Calculations on a (110) slab of Au5Ta (space group C2/m) (8.3 Å thin film) with PET-OMAD-S (machine-learned potential) yield an E_surf of 1.49 J/m^2.